Simulation summary

Calculations on TaNi2Al5 (#139) with r²SCAN yield a calculated band-gap energy of 0.00 eV. With PBEsol, we obtain for niobium diphosphide (NbP2) (#12) (-1% isotropic strain within the (010) plane) an energy relative to the unstrained structure of 4.156 meV atom⁻¹ and a half-trace of the in-plane stress tensor (compression negative) of -4.314 GPa. With HSE06+D3(BJ), we obtain for C4H6I2N2Zn (#63) (pressurized to 4 GPa) a lowest Γ-point phonon frequency excluding acoustic modes (imaginary reported as negative) of -279.1 cm⁻¹. Calculations on γ-tellurium dioxide (#19) (+6.75% [010]/[100] shear strain) with LDA yield an electron effective mass of 0.70 mₑ. With MACE-MPA-0+D3(BJ) (machine-learned potential), we obtain for ZnIn2GeO6 (#146) (-2.4% axial strain in the [0001] direction) an atomic volume of 11.3 Å³ per atom. Calculations on Li2MnTeO6 (#146) (↑↑↓) with GAM yield a magnetic moment per atom of 0.10 Bohr magnetons per atom. With LDA, we obtain for CoPdAs (#216) a bulk modulus of 192 GPa. Calculations on ScPdGa (#189) with BEEF-vdW yield a ΔEf of -0.81 eV/atom. Calculations on Cu3AgCd2Si2S4Te4 (#5) with PBEsol (remark: doubtful: the gap is so narrow that the bands may be inverted) yield an electron effective mass of 0.13 mₑ. Calculations on CdCr2TiO6 (#146) with HSE06 yield a magnetic moment per atom of 0.60 Bohr magnetons per atom. With PBEsol, we obtain for BaAg2SiSe2Te2 (Fmm2) an atomic volume of 27.9 Å³ per atom. With HSE06, we obtain for Sb2Se3 (R-3m) (at 2 GPa) (remark: doubtful) a D(E) averaged from about 0.2 eV below to about 0.2 eV above EF of 0.424 states/eV per atom. With r2SCAN+D3(BJ), we obtain for NaAs4N3O6 (#191) a ΔEf of -0.98 eV/atom. Calculations on Zr2FeIn3 (P63/mmc) (on the lattice of Zr2FeAl3) with MACE-MPA-0 (machine-learned potential) yield a Hill shear modulus of 99.41 GPa, an aggregate Young's modulus Y (VRH) of 263.4 GPa, a C11 of 378.6 GPa, a C12 of 202.8 GPa, a C13 of 181.2 GPa and a C33 of 371.0 GPa. With HSE06, we obtain for CdBe2HgTe4 (#121) an electron effective mass of 0.27 mₑ. With HSE06, we obtain for In3GaAs3Sb (#38) a ΔEf of -0.33 eV/atom. With r²SCAN, we obtain for rhombohedral perovskite BiAlO3 ((11-20)-plane biaxial strain: +1%, cell clamped out of plane) an energy relative to the unstrained structure of 1.846 meV atom⁻¹ and a half-trace of the in-plane stress tensor (compression negative) of 3.069 GPa. Calculations on ScNiBi2 (#129) (pressurized to 2 GPa) with HSE06 yield a D(E) averaged from about 0.2 eV below to about 0.2 eV above EF of 0.394 states/eV per atom. With PBEsol, we obtain for ZrRu2N (#129) (at the lattice parameters of ZrNb2N) a ⟨dNN⟩ of 2.367 angstrom and a d_avg (Ru site to first-shell neighbours) of 2.648 angstrom. Calculations on 4H-SnS2 (P63mc) (-1% uniaxial strain along [11-20]) with mTASK yield a photon energy at which the absorption coefficient reaches 10 μm⁻¹ of 4.066 eV, a R at 589 nm of 17.94 %, a n(589 nm) of 2.469, an absorption index k at 589 nm of 0.000, a n(193 nm) of 2.646 and an absorption index k at 193 nm of 0.863. Experiment gives unstrained SnS2 (P-3m1) a refractive index of 2.16 (along c). With MS-B86bl, we obtain for Ti3GaC (#221) a ΔEf of -0.67 eV/atom. Calculations on CoNi3Ge2 (P3m1) with r²SCAN yield a D(E) averaged from about 0.4 eV below to about 0.4 eV above EF of 0.662 states/eV per atom. With optB88-vdW, we obtain for C8H7BrO2Ru (#2) (pressurized to 2 GPa) a calculated band-gap energy of 2.45 eV. Calculations on TiCo2NiSi4 (Pm) with SevenNet-0 (machine-learned potential) yield a lowest Γ-point phonon frequency excluding acoustic modes (imaginary reported as negative) of 106.4 cm⁻¹.